Simulation summary

r2SCAN on HSE06 geometries gives a V_O-V_O pair in rock-salt magnesium oxide (charge +1, spin 1/2, about D2h symmetry) a total spin-up minus spin-down population of the Mg atoms of 0.80 electrons and a total spin-up minus spin-down population of the O atoms of 0.20 electrons.